Calculated properties

[TASK] interstitial O near the interface of SiO2 on the polar faces of 4H-SiC, 2.0 Å into the amorphous SiO2 from interface 2, the C face, (000-1), of 4H-SiC against SiO2, bonded to 1 O + 1 Si at charge 0, bonded to 2 Si at charge -2 (remark: one site in one model; its rebonding leaves an atom further out short of a bond; not converged with the cell's size; its depth differs with its charge; the same calculation in HSE06 missed its lab check): -1/-2 trap level above the valence band edge of 4H-SiC = 1.80 eV